Task: estimate the RPBE on rescaled r2SCAN geometries result for an unsupported 1.13-nm-thick nanosheet with (112̄0) faces, made of hexagonal MoP (molybdenum phosphide) (space group P6̄m2) (slab of 7 atomic layers, ordered F adlayer (5.6 atoms/nm²) on the top surface) (remark: not checked against measurements).
Answer: [E(slab + n F) − E(slab) − (n/2) E(F₂)]/n without ZPE -3.86 eV